Formula, Symmetry, Case, Theory, Result
NaAlMo2O8, "P2, no. 3", at the lattice parameters of AgAlMo2O8, PBE, mean nearest-neighbour distance 1.865 Å; Na-site bond length averaged over the 6 nearest neighbours 2.297 Å
VSi2, "Cmcm, no. 63", at the lattice parameters of TiSi2, PBE, mean nearest-neighbour distance 2.513 Å; V-site bond length averaged over the 10 nearest neighbours 2.667 Å
BaHfS3, "P4mm, no. 99", at the lattice parameters of SrHfS3, PBEsol, mean nearest-neighbour distance 2.640 Å; Ba-site bond length averaged over the 4 nearest neighbours 3.414 Å
Sc2AlN3, "C2/c, no. 15", "+1.5% biaxial strain in (100), no Poisson relaxation", PBEsol, mean nearest-neighbour distance 2.148 Å; shortest Al nearest-neighbour distance 2.111 Å; longest Al bond length in the first coordination shell 2.240 Å
Sb2STe2, -, "atomically thin sheet, ε_biax = -2.4% in plane", r²SCAN, mean nearest-neighbour distance 2.682 Å; vertical height h between the lowest and highest atoms 7.719 Å; shortest S nearest-neighbour distance 2.449 Å; longest S bond length in the first coordination shell 2.449 Å
Sn4SSe3, "Pm, no. 6", "uniaxial [001] strain of +2%, laterally clamped", rev-vdW-DF2, mean nearest-neighbour distance 2.746 Å; shortest Sn nearest-neighbour distance 2.644 Å; longest Sn bond length in the first coordination shell 2.825 Å
WMo3N4, "P-6m2, no. 187", "+3% biaxial strain in (0001), no Poisson relaxation", PBE, mean nearest-neighbour distance 2.193 Å; shortest N nearest-neighbour distance 2.165 Å; longest N bond length in the first coordination shell 2.308 Å
TaMnB4, "R3m, no. 160", "+2% biaxial strain in (0001), no Poisson relaxation", PBEsol, mean nearest-neighbour distance 1.930 Å; shortest B nearest-neighbour distance 1.764 Å; longest B bond length in the first coordination shell 2.051 Å
AgZn, Pm-3m, on the lattice of AgCd, PBE, mean nearest-neighbour distance 2.936 Å; Zn-site bond length averaged over the 8 nearest neighbours 2.936 Å
AlTaO4, "P-4m2, no. 115", at the lattice parameters of ScTaO4, r²SCAN, mean nearest-neighbour distance 1.935 Å; Al-site bond length averaged over the 4 nearest neighbours 1.942 Å
4H-Ag, P63/mmc, +4.5% shear strain between [1-100] and [0001], PBE, mean nearest-neighbour distance 2.898 Å; shortest Ag nearest-neighbour distance 2.893 Å; longest Ag bond length in the first coordination shell 3.020 Å
PdPt2Te3, "Cmc2_1, no. 36", "+2% biaxial strain in (001), no Poisson relaxation", PBE, mean nearest-neighbour distance 2.826 Å; shortest Pd nearest-neighbour distance 2.830 Å; longest Pd bond length in the first coordination shell 2.973 Å
BiBr, "C2/m, no. 12", at the lattice parameters of BiI, r²SCAN+D3(BJ), mean nearest-neighbour distance 2.969 Å; Br-site bond length averaged over the 2 nearest neighbours 2.949 Å
MgZn2O3, "Cmc2_1, no. 36", "uniaxial [010] strain of -3%, laterally clamped", PBEsol, mean nearest-neighbour distance 1.950 Å; shortest Zn nearest-neighbour distance 1.952 Å; longest Zn bond length in the first coordination shell 1.968 Å
Ca4HfN4, "P-1, no. 2", "+2% biaxial strain in (100), no Poisson relaxation", r²SCAN, mean nearest-neighbour distance 2.244 Å; shortest N nearest-neighbour distance 2.063 Å; longest N bond length in the first coordination shell 2.091 Å
Al3CuS3Te2, "P-62m, no. 189", at the lattice parameters of Sc3CuS3Te2, PBE, mean nearest-neighbour distance 2.442 Å; Al-site bond length averaged over the 2 nearest neighbours 2.372 Å